V2Ir2Pd (P4/mbm) | DFT (r2SCAN) | minimum V–Ir interatomic distance: 2.48 Å | distance between nearest palladium atoms: 2.79 Å
Ag8Zn (I4/mmm) | DFT (r2SCAN) | minimum Ag–Zn interatomic distance: 2.75 Å | distance between nearest silver atoms: 2.80 Å
CaGa2Ge (Pnma) | DFT (r2SCAN) | distance between nearest gallium atoms: 2.48 Å | minimum Ga–Ge interatomic distance: 2.55 Å | minimum Ca–Ga interatomic distance: 3.07 Å
K5NpF9 (Cmc21) | r2SCAN+U | minimum Np–F interatomic distance: 2.23 Å | minimum K–F interatomic distance: 2.58 Å
TiIr2Zn (P4/mmm) | DFT (r2SCAN) | minimum Ti–Ir interatomic distance: 2.64 Å | minimum Ir–Zn interatomic distance: 2.65 Å
CsKPo (Pnma) | r2SCAN+rVV10 | minimum K–Po interatomic distance: 3.52 Å | minimum Cs–Po interatomic distance: 3.93 Å
InGa2MoO6 (C2/c) | r2SCAN+U | minimum Ga–O interatomic distance: 1.82 Å | minimum In–O interatomic distance: 2.10 Å | minimum Mo–O interatomic distance: 2.12 Å
YRhGe2 (Immm) | DFT (r2SCAN) | minimum Rh–Ge interatomic distance: 2.44 Å | distance between nearest germanium atoms: 2.46 Å | minimum Y–Ge interatomic distance: 2.96 Å | minimum Y–Rh interatomic distance: 3.17 Å
La3Ni2Si4 (C2/m) | DFT (r2SCAN) | minimum Ni–Si interatomic distance: 2.28 Å | minimum La–Si interatomic distance: 3.15 Å | minimum La–Ni interatomic distance: 3.18 Å
NaTl3Ga2I6 (C2/m) | r2SCAN+rVV10 | minimum Na–I interatomic distance: 3.21 Å | minimum Ga–I interatomic distance: 3.27 Å | minimum Tl–I interatomic distance: 3.45 Å
SrSnSe2F (P4/nmm) | DFT (r2SCAN) | minimum Sr–F interatomic distance: 2.47 Å | minimum Sn–Se interatomic distance: 2.53 Å
Ba2PaP3 (C2/m) | r2SCAN+rVV10 | minimum Pa–P interatomic distance: 2.81 Å | minimum Ba–P interatomic distance: 3.09 Å
Rb3Nd2TbO6 (C2/m) | DFT (r2SCAN) | minimum Tb–O interatomic distance: 2.34 Å | minimum Nd–O interatomic distance: 2.42 Å | minimum Rb–O interatomic distance: 2.92 Å
Ca2TaIr4Ga3 (P-4m2) | DFT (r2SCAN) | minimum Ir–Ga interatomic distance: 2.48 Å | minimum Ta–Ir interatomic distance: 2.55 Å | minimum Ca–Ga interatomic distance: 3.14 Å
CaSiSe3 (P21/c) | r2SCAN+rVV10 | minimum Si–Se interatomic distance: 2.22 Å | minimum Ca–Se interatomic distance: 2.87 Å
Nb4V2C3P3 (C2/c) | DFT (r2SCAN) | minimum V–C interatomic distance: 2.10 Å | minimum Nb–C interatomic distance: 2.19 Å | minimum V–P interatomic distance: 2.47 Å
Sr8InBi5 (I-4) | r2SCAN+rVV10 | minimum Sr–Bi interatomic distance: 3.34 Å | minimum Sr–In interatomic distance: 3.50 Å
Ba3Mg2Zn4 (C2/m) | DFT (r2SCAN) | distance between nearest zinc atoms: 2.72 Å | minimum Mg–Zn interatomic distance: 2.81 Å | minimum Ba–Zn interatomic distance: 3.20 Å
LiTl2GdCl6 (P-1) | r2SCAN+rVV10 | minimum Li–Cl interatomic distance: 2.50 Å | minimum Gd–Cl interatomic distance: 2.64 Å | minimum Tl–Cl interatomic distance: 3.24 Å
Hf6CrTe2 (P-62m) | DFT (r2SCAN) | minimum Hf–Cr interatomic distance: 2.61 Å | minimum Hf–Te interatomic distance: 2.98 Å
LaPt10Bi (Pmmm) | DFT (r2SCAN) | distance between nearest platinum atoms: 2.66 Å | minimum Pt–Bi interatomic distance: 3.04 Å | minimum La–Pt interatomic distance: 3.13 Å
La4Pt2Ga5 (P2/m) | DFT (r2SCAN) | distance between nearest gallium atoms: 2.67 Å | minimum Pt–Ga interatomic distance: 2.70 Å | minimum La–Pt interatomic distance: 2.99 Å
Tl2PuSnTe4 (P2/m) | r2SCAN+rVV10 | minimum Pu–Te interatomic distance: 3.10 Å | minimum Sn–Te interatomic distance: 3.12 Å | minimum Tl–Te interatomic distance: 3.38 Å
Ba2NpSe2S2 (I4/mmm) | r2SCAN+rVV10 | minimum Np–S interatomic distance: 2.59 Å | minimum Np–Se interatomic distance: 2.79 Å | minimum Ba–Se interatomic distance: 3.18 Å
Y3RhZn8 (R3m) | DFT (r2SCAN) | distance between nearest zinc atoms: 2.58 Å | minimum Y–Rh interatomic distance: 2.79 Å | minimum Y–Zn interatomic distance: 2.97 Å
Ca3In2Ge4 (C2/m) | DFT (r2SCAN) | distance between nearest germanium atoms: 2.61 Å | minimum In–Ge interatomic distance: 2.68 Å | minimum Ca–Ge interatomic distance: 2.92 Å
alpha-Pt12Si5 | DFT (r2SCAN) | minimum Pt–Si interatomic distance: 2.35 Å
LuFe6Ga6 (Immm) | DFT (r2SCAN) | distance between nearest iron atoms: 2.49 Å | minimum Fe–Ga interatomic distance: 2.53 Å | minimum Lu–Ga interatomic distance: 2.82 Å
ScPt2Zn4 (P42/mnm) | DFT (r2SCAN) | distance between nearest zinc atoms: 2.53 Å | minimum Pt–Zn interatomic distance: 2.55 Å | minimum Sc–Pt interatomic distance: 2.85 Å
PbCeV2O8 (I-4m2) | DFT (r2SCAN) | minimum V–O interatomic distance: 1.71 Å | minimum Ce–O interatomic distance: 2.38 Å | minimum Pb–O interatomic distance: 2.47 Å
Zr2Fe2Rh2GaAl (P-4m2) | DFT (r2SCAN) | minimum Rh–Al interatomic distance: 2.68 Å | minimum Zr–Rh interatomic distance: 2.68 Å | minimum Zr–Fe interatomic distance: 2.70 Å | minimum Fe–Ga interatomic distance: 2.71 Å
MgAgZnAl2 (I4mm) | DFT (r2SCAN) | minimum Ag–Zn interatomic distance: 2.54 Å | minimum Zn–Al interatomic distance: 2.59 Å | minimum Mg–Zn interatomic distance: 2.98 Å